Calculated properties

At the r2SCAN+rVV10//rev-vdW-DF2 level, the reaction AlH3I* + Cu* → AlH2I* + CuH* on Al/Cu-terminated θ-CuAl2(101) (remark: the same calculation in rev-vdW-DF2 missed its lab check) shows an activation barrier from the separately adsorbed reactants of 0.46 eV.
According to RPBE//rev-vdW-DF2, the surface step CHCHCHC* + O* → CCHCHC* + OH* on the (100) face of rhodium has an activation barrier from the separately adsorbed reactants of 0.84 eV.
According to rev-vdW-DF2, the reaction MoCp2Cl2* + Si* → MoCp2Cl* + SiCl* on Mo(110) precovered with 11.4 Si per nm² (1.75 nm² cell) (remark: this method missed its lab check on clean surfaces' barriers; the surface itself rearranges) has an activation barrier from the separately adsorbed reactants of 0.77 eV.
According to optB88-vdW//rev-vdW-DF2, the reaction Ru(chd)(CO)3* + O* → Ru(CO)3* + cyclo[CH(O)CH2CH2CHCHCH]* on Ru(10-11) (chd: 1,3-cyclohexadiene) (remark: the same calculation in rev-vdW-DF2 missed its lab check; only an estimate, as no saddle converged) has an activation barrier from the separately adsorbed reactants of 2.03 eV.
According to RPBE//rev-vdW-DF2, the reaction Si3H8* + F* → SiH3SiH2SiH2* + HF* on Si-terminated ZrSi2(021) (axes c < a < b) (remark: an adsorbed state has a lower form, perhaps behind a barrier; a pose with a barely broken bond is lower; the path may rise further; a lower path, on which other bonds change too, may exist; only an estimate, as no saddle converged) has an activation barrier from the separately adsorbed reactants of 0.97 eV.
According to r2SCAN+rVV10//rev-vdW-DF2, the reaction Al(CH3)2* + CuCl* → Al(CH3)2Cl* + Cu* on Al/Cu-terminated η2-CuAl(001) (axes b < c < a) (remark: the same calculation in rev-vdW-DF2 missed its lab check) has an activation barrier from the separately adsorbed reactants of 0.24 eV.
According to optB88-vdW//rev-vdW-DF2, the reaction MoOCl4* + H* → MoOCl3* + HCl* on Si-terminated tetragonal MoSi2(112) precovered with 7.3 H per nm² (surface cell area 1.24 nm²) (remark: the same calculation in rev-vdW-DF2 missed its lab check on clean surfaces' barriers; the layer rearranges into a higher form than its reference, and a lower one may exist; the surface itself rearranges; the barrier may be too low, as DFT didn't follow the whole path; DFT didn't follow the whole path; further bonds break past the saddle) has an activation barrier from the separately adsorbed reactants of 1.95 eV.
At the rev-vdW-DF2 level, the reaction RhCl(CO)2* + Si* → Rh(CO)2* + SiCl* on Si-terminated MnP-type RhSi(011) (axes b < a < c) precovered with 12.6 Si per nm² (1.58 nm² cell) (remark: this method missed its lab check on clean surfaces' barriers; the surface itself rearranges; an adsorbed state may be short-lived; it may split as it lands; the search may have missed a lower arrangement of the layer) shows an activation barrier from the separately adsorbed reactants of 0.52 eV.
According to r2SCAN+rVV10//rev-vdW-DF2, the reaction Ir(C2H4)2(Cp)* + O* → Ir(cyclo[CCHCHCHCH])(C2H4)2* + OH* on Ir(111) precovered with 5.0 O per nm² (surface cell area 1.61 nm²) (remark: the same calculation in rev-vdW-DF2 missed its lab check on clean surfaces' barriers; a lower path, on which other bonds change too, may exist) has an activation barrier from the separately adsorbed reactants of 0.65 eV.
According to rev-vdW-DF2, cyclo[CH(O)CHCHCHCHCH]* + O* → cyclo[CCHCH(O)CHCHCH]* + OH* on W(110) (remark: this method missed its lab check) has an activation barrier from the separately adsorbed reactants of 1.56 eV.
At the optB88-vdW//rev-vdW-DF2 level, the elementary step AlH(CH3)2Cl* + NiCl* → Al(CH3)2Cl* + NiHCl* on Al-terminated NiAl(100) (remark: the same calculation in rev-vdW-DF2 missed its lab check; a bond is so stretched that an adsorbate may be little more than its pieces; further bonds break past the saddle) shows an activation barrier from the separately adsorbed reactants of 0.72 eV.
According to RPBE//rev-vdW-DF2, HfF2* + H* → HfF* + HF* on HfN(100) (Hf/N termination) (remark: freeing the products takes more than this barrier; the path's real top is probably higher; only an estimate, as no saddle converged; a reactant or product has no intact minimum) has an activation barrier from the separately adsorbed reactants of 3.08 eV.
According to r2SCAN+rVV10//rev-vdW-DF2, the reaction Ta(CH3)3Cl2* + H* → Ta(CH3)3Cl* + HCl* on N-terminated ε-TaN(10-11) (remark: the same calculation in rev-vdW-DF2 missed its lab check; a much lower path may exist; only an estimate, as no saddle converged; a reactant or product has no intact minimum) has an activation barrier from the separately adsorbed reactants of 2.81 eV.
According to RPBE//rev-vdW-DF2, the elementary step Ti(CH3)Cl3* + AlH3* → Ti(CH3)Cl2* + AlH3Cl* on Al-terminated Al3Ti(110) has an activation barrier from the separately adsorbed reactants of 0.81 eV.
At the optB88-vdW//rev-vdW-DF2 level, the reaction Sc(Me-amd)Cp2* + H* → ScCp2* + HMe-amd* on Al/Sc-terminated Al3Sc(111) precovered with 6.9 H per nm² (2.03 nm² cell, HMe-amd: N,N'-dimethylacetamidine, Me-amd: N,N'-dimethylacetamidinate) (remark: the same calculation in rev-vdW-DF2 missed its lab check on clean surfaces' barriers; the layer rearranges into a higher form than its reference, and a lower one may exist; the search may have missed a lower arrangement of the layer; only an estimate, as no saddle converged) shows an activation barrier from the separately adsorbed reactants of 2.37 eV.
At the optB88-vdW//rev-vdW-DF2 level, *NH3 + *O → *NH2 + *OH on ZrAl3(110) (D0₂₃, Al-terminated) (remark: the same calculation in rev-vdW-DF2 missed its lab check; the barrier may be too low, as DFT didn't follow the whole path) shows an activation barrier from the separately adsorbed reactants of 0.78 eV.
According to r2SCAN+rVV10//rev-vdW-DF2, the reaction Ni(CH3CH(CH2)CH3)Cl* + H* → NiCl* + CH3CH(CH3)CH3* on Al-terminated Ni2Al3(10-11) (remark: the same calculation in rev-vdW-DF2 missed its lab check; the path may rise further; only an estimate, as no saddle converged) has an activation barrier from the separately adsorbed reactants of 1.04 eV.
According to optB88-vdW//rev-vdW-DF2, the reaction PtCl2(CO)2* + Si* → PtCl(CO)2* + SiCl* on Si-terminated PtSi(011) (axes b < a < c) precovered with 15.8 Si per nm² (surface cell area 1.58 nm²) (remark: the same calculation in rev-vdW-DF2 missed its lab check on clean surfaces' barriers; the surface itself rearranges; an adsorbed state may be short-lived; the search may have missed a lower arrangement of the layer; a lower path, on which other bonds change too, may exist; the barrier may be too low, as DFT didn't follow the whole path; DFT didn't follow the whole path; further bonds break past the saddle) has an activation barrier from the separately adsorbed reactants of 1.03 eV.
According to rev-vdW-DF2, the reaction CoCp(CO)2* + H* → Co(CO)2* + CpH* on Si-terminated CoSi2(111) precovered with 8.1 H per nm² (surface cell area 1.49 nm²) (remark: this method missed its lab check on clean surfaces' barriers; the layer has a lower arrangement that the search missed; the saddle has no imaginary mode on a rigid slab; a lower path, on which other bonds change too, may exist; the barrier may be too low, as DFT didn't follow the whole path; a lower path may have been missed; DFT didn't follow the whole path) has an activation barrier from the separately adsorbed reactants of 2.18 eV.
According to rev-vdW-DF2, SiH4* + F* → SiH3* + HF* on Ti5Si3(0001) (Si/Ti termination) (remark: this method missed its lab check; the program warned about an electronic state; a lower path, on which other bonds change too, may exist; a much lower path may exist) has an activation barrier from the separately adsorbed reactants of 3.05 eV.
According to rev-vdW-DF2, RhCl3* + H* → RhCl2* + HCl* on Al/Rh-terminated RhAl(110) with 11.9 H/nm² precoverage (surface cell area 1.01 nm²) (remark: this method missed its lab check on clean surfaces' barriers; it may split as it lands; the layer rearranges into a higher form than its reference, and a lower one may exist) has an activation barrier from the separately adsorbed reactants of 1.70 eV.
According to rev-vdW-DF2, the Co(0001) surface reaction Co(acac)3* + O* → Co(CH3C(O)CHC(CH2)O)(acac)2* + OH* (acac: acetylacetonate) (remark: this method missed its lab check; the barrier may be far too high, as the path may not begin at the reactant's lowest pose; only an estimate, as no saddle converged) has an activation barrier from the separately adsorbed reactants of 1.04 eV.
According to rev-vdW-DF2, the reaction NbCl5* + Si* → NbCl4* + SiCl* on Si-terminated NbSi2(10-12) precovered with 13.7 Si per nm² (1.53 nm² cell) (remark: this method missed its lab check on clean surfaces' barriers; a ligand has nearly left the adsorbed molecule; the surface itself rearranges; the layer has a lower arrangement that the search missed) has an activation barrier from the separately adsorbed reactants of 0.69 eV.